Compound & Space group & Functional & Result \\
\hline
Pb2SnS3 & Immm & BLYP & heat of formation -0.54 eV atom⁻¹ \\
MoTiS₄ & R3m, no. 160 & rVV10 & C33 50.54 GPa; C44 10.86 GPa; Poisson's ratio (Hill) 0.272 \\